Computed values

Hf(HI)(NH)I2 adsorbed on Hf/N-terminated HfN(100) by rev-vdW-DF2 (remark: the program warned about an electronic state) => intra-adsorbate Hf–N bond length 1.98 Å, intra-adsorbate N–H bond length 1.02 Å